Simulation summary

Crystal & System & Theory & Remark & Mo 3d5/2 core-level binding energy (CLBE, Fermi-level reference, aligned to one measured peak) [eV] & Mo 3d5/2 relative binding energy (substrate line set to zero) [eV] \\
\hline
uncovered (110) face of molybdenum & surface Mo atom (bonded to 10 Mo, and to N and Si of the adsorbate; 0.2 Å above the adsorbate-free surface's top heavy atom; one of 2 alike) beside reacted SiH2(NHtBu)2 (split into C8H21N2Si (on Mo) and H (on Mo)), 0.65 nm⁻² coverage & PBEsol ΔSCF on r2SCAN+rVV10 geometries & its lab check passed, but had no case like this; other products may be lower & 227.83 & -0.07 \\